Calculated properties

- hexagonal Nb4AgSnC2 (P-6m2): PBEsol cell volume per atom 15 A^3/atom
- La2Cu2Ga (Immm), (100) surface, 4.3 Å film: r2SCAN surface energy σ 1.0 J m⁻²
- Sc2NiAl (P4/mmm), (110) surface, 11.3 Å film: HSEsol N(E) within ~0.2 eV of EF 0.603 states/eV per atom
- triclinic CuGaCl2I2 (P1), neutral point defect v_I (site 2 of 2), 36-atom supercell, referenced to the pure elements: PET-OMat-S (machine-learned potential) energy of formation 2.0 eV
- tetragonal ordered In0.375Ga0.375Al0.25P (P-4), neutral point defect Ga_In (site 2 of 2), 32-atom supercell, referenced to the pure elements: LDA (remark: doubtful: it includes the strain energy of another functional's geometry) energy of formation -0.2 eV
- rhombohedral Ti7NbN8 (R-3m), point defect H_N (site 2 of 4), H doping level: 12.5%: r2SCAN length of lattice vector a 2.995 Å, c 59.06 Å, mean dopant-site bond length (CN = 6) 2.155 Å, ΔV_atom/V_atom -0.780 %
- orthorhombic ordered CdS0.2Se0.8(100) surface (Immm), film thickness 3.9 Å: PBEsol IP 5.6 eV
- monoclinic CaAs2 (P2_1/m): MACE-MPA-0 (machine-learned potential) cell volume per atom 23 A^3/atom
- orthorhombic Zr2VN3(010) surface (Immm), film thickness 6.7 Å: PBEsol vacuum work function 2.7 eV
- hexagonal Mg3La3Pt2Pd(10-10) surface (P-62m), film thickness 6.6 Å: r2SCAN+SOC vacuum work function 2.7 eV
- cubic Ba2GaSn6 (Fm-3m), point defect Si_Ga, substitution level 1/4: HSE06 substitution energy 1.0 eV
- Cs2SeCl6 (Fm-3m), neutral Se vacancy, 36-atom cell: r2SCAN average nearest-neighbor outward relaxation at the defect site -0.130 Å, maximum atomic displacement in the host lattice 0.763 Å